Calculated properties

Formula	Symmetry	Case	Functional	Remark	Result
AlGaSe2	Cm	-	rVV10	doubtful: it relaxed to a cell whose proportions differ from the given one's by over 8%	cell volume per atom 25.8 Å^3/atom
In5Ti2(100)	P4/mbm	9.9 Å film	r2SCAN	-	average nearest-neighbor distance 2.901 angstrom; slab thickness d between the centres of the outermost atoms 9.208 angstrom; shortest interatomic distance 2.847 angstrom
F6MnNi	R-3	Ti-on-Mn substitution, 1 in 4	PBEsol	-	ΔE_sub -5.25 eV
Ga2Mg2Pt3	R-3m	-	HISS	-	density of states N(E) averaged over approximately EF ± 0.4 eV 0.185 states/eV per atom